r²SCAN predicts that Ra2InTaO6 (Fm-3m) has an average electron effective mass of 0.47 m_e.

r2SCAN+rVV10 predicts that RbPmSe2 (R-3m) has an average electron effective mass of 0.53 m_e.

r²SCAN gives LiCuV4O12 (C2) an average electron effective mass of 6.10 m_e.

r2SCAN+rVV10 predicts that C3H2N2O3 (P21/c) has an average electron effective mass of 3.10 m_e.

r²SCAN predicts that Li2CaSiO4 (I-42m) has an average electron effective mass of 0.52 m_e.

r2SCAN+rVV10 gives Sr2AlSiP (P21/m) an average electron effective mass of 0.50 m_e.

r2SCAN+U+rVV10 gives Na2TlCrBr6 (R3) an average electron effective mass of 1.70 m_e.

r2SCAN+rVV10 predicts that C4H10Cl2GaN (P21/c) has an average electron effective mass of 0.78 m_e.

r²SCAN gives Eu2Hf2O7 (Fd-3m) an average electron effective mass of 8.10 m_e.

r2SCAN+rVV10 gives NaSr3Sb2H (Immm) an average electron effective mass of 0.75 m_e.

r2SCAN+rVV10 gives MgAu2HF11 (P21/c) an average electron effective mass of 10.00 m_e.

r2SCAN+rVV10 predicts that C9H8N4 (P42/n) has an average electron effective mass of 2.20 m_e.

r²SCAN predicts that RbBrO4 (Pnma) has an average electron effective mass of 0.84 m_e.

r2SCAN+U gives Li3MnTaO6 (C2) an average electron effective mass of 3.00 m_e.

r2SCAN+rVV10 gives Ba3P2 (Ia-3) an average electron effective mass of 0.34 m_e.

r2SCAN+rVV10 gives CsSnSb (P63mc) an average electron effective mass of 0.15 m_e.

r2SCAN+U gives HgFeF6 (P-1) an average electron effective mass of 2.90 m_e.

r2SCAN+rVV10 predicts that RbHgPuSe3 (Cmcm) has an average electron effective mass of 4.90 m_e.

r2SCAN+rVV10 predicts that Rb2AmCl6 (I4/m) has an average electron effective mass of 21.00 m_e.

r2SCAN+rVV10 predicts that MnH3C7O3 (P-1) has an average electron effective mass of 13.00 m_e.

r2SCAN+rVV10 predicts that RbLuBeSe3 (Cmcm) has an average electron effective mass of 0.53 m_e.

r2SCAN+rVV10 gives Li2ScInCl6 (R-3) an average electron effective mass of 2.50 m_e.

r2SCAN+U gives Rb2UBr2Cl4 (C2/m) an average electron effective mass of 14.00 m_e.

r2SCAN+U+rVV10 gives RbInCrCl6 (C2) an average electron effective mass of 41.00 m_e.

r²SCAN gives Sr4NpN5 (I4) an average electron effective mass of 24.00 m_e.

r²SCAN gives Ba2Cu2ZrS5 (C2/m) an average electron effective mass of 0.64 m_e.

r²SCAN predicts that Rb3Mg2H7 (I4/mmm) has an average electron effective mass of 0.94 m_e.

r²SCAN gives MoO3 (Pna21) an average electron effective mass of 0.73 m_e.

r²SCAN predicts that Ba3IrO6 (C2/m) has an average electron effective mass of 1.70 m_e.

r2SCAN+U gives Ca2ZrWO6 (P21/c) an average electron effective mass of 3.00 m_e.

r²SCAN gives La3AgO6 (P2/m) an average electron effective mass of 1.70 m_e.

r2SCAN+rVV10 gives C5H5NO3S (P21/c) an average electron effective mass of 2.30 m_e.